Q: What does LC-ωPBE-D3(BJ)/SMD//B3LYP-D4 give for the aqueous reaction HF + [Si(OH)3(OB(OH)3)]⁻ → [B(OH)4]⁻ + SiF(OH)3 (undissociated molecules at 1 mol/L in pure water, no explicit solvent) (remark: ωB97M-V favors borates' fluorination far too much, to judge by measurements; the continuum hydrates HF too weakly; continuum solvation is poor at so high a charge)?
A: The ΔG_rxn at 25 °C is -22.4 kJ mol⁻¹.